First-principles data

With DFT-r2SCAN, we obtain for a Ga atom (bonded to 4 O at 1.82 to 1.89 Å) in InGaZnO₄ in a low-density amorphous state at 5.24 g/cm³ (pristine, quenched model 5) (remark: such values missed their lab check; a learned potential made the glass) a ⁷¹Ga quadrupole coupling constant (C_Q) of 10.8 MHz and a quadrupole asymmetry parameter η of 0.35.
Calculations on a Ga atom (bonded to 5 O; 3.48 Å from the defect) at interstitial H (charge -1; as H on metal; nearest metals Ga at 1.6 Å, Ga at 2.4 Å, Ga at 2.6 Å, Ga at 2.9 Å and Ga at 2.9 Å) in amorphous Ga2O3 with LAK on r2SCAN geometries (remark: such values missed their lab check; a learned potential made the glass; the structure isn't a minimum in HSE06; usually not the lowest form at this charge) yield a ⁷¹Ga quadrupole coupling constant (C_Q) of 11.6 MHz.
With HSE06 on r2SCAN geometries, we obtain for a Ga atom (bonded to 4 O at 1.80 to 1.93 Å) in amorphous In-Ga-Zn oxide (In:Ga:Zn = 1:2:1) (defect-free, quenched sample 2) (remark: such values missed their lab check; a learned potential made the glass) a ⁷¹Ga quadrupole coupling constant (C_Q) of 21.2 MHz.
Calculations on a Ga atom (bonded to 4 O; 3.71 Å from the defect) at an O vacancy holding two H (charge +2; as one H on metal and a hydroxyl; the missing O was bonded to 2 In and 1 Ga; nearest metals Ga at 1.9 Å, In at 2.1 Å, In at 2.2 Å, Ga at 3.2 Å and Ga at 3.2 Å) in amorphous InGaZnO_x (In/Ga/Zn molar ratio 1/3/2) with HSE06 on r2SCAN geometries (remark: such values missed their lab check; a learned potential made the glass) yield a ⁷¹Ga quadrupole coupling constant (C_Q) of 16.3 MHz.
With LAK on r2SCAN geometries, we obtain for a Ga atom (bonded to 4 O; 3.65 Å from the defect) at an O vacancy (charge +2; the missing O was bonded to 2 In and 1 Zn; nearest metals Zn at 2.1 Å, In at 2.4 Å, In at 2.4 Å, Zn at 3.0 Å and In at 3.3 Å) in amorphous In-Ga-Zn oxide (In:Ga:Zn = 5:1:6) (remark: such values missed their lab check; a learned potential made the glass; includes a lasting rearrangement of the glass) a ⁷¹Ga quadrupole coupling constant (C_Q) of -17.9 MHz.
With DFT-r2SCAN, we obtain for a Ga atom (bonded to 4 O at 1.80 to 1.88 Å) in amorphous InGaZnO_x (In/Ga/Zn molar ratio 3/1/2) (pristine, quenched model 5) (remark: such values missed their lab check; a learned potential made the glass) a ⁷¹Ga quadrupole coupling constant (C_Q) of 15.5 MHz and a quadrupole asymmetry parameter η of 0.67.
With HSE06 on r2SCAN geometries, we obtain for a Ga atom (bonded to 4 O at 1.83 to 1.85 Å) in amorphous indium-gallium oxide (1:1 In:Ga) (pristine, quenched model 4) (remark: such values missed their lab check; a learned potential made the glass) a ⁷¹Ga quadrupole coupling constant (C_Q) of 13.1 MHz.
Calculations on a Ga atom (bonded to 5 O; to 6 O without the defect; 2.48 Å from the defect) at an O vacancy (charge 0; the missing O was bonded to 1 In and 2 Ga; nearest metals In at 1.5 Å, Ga at 1.8 Å, Ga at 2.5 Å, Ga at 3.4 Å and Ga at 3.7 Å) in amorphous indium-gallium oxide (1:5 In:Ga) with LAK on r2SCAN geometries (remark: such values missed their lab check; a learned potential made the glass) yield a ⁷¹Ga quadrupole coupling constant (C_Q) of 21.3 MHz.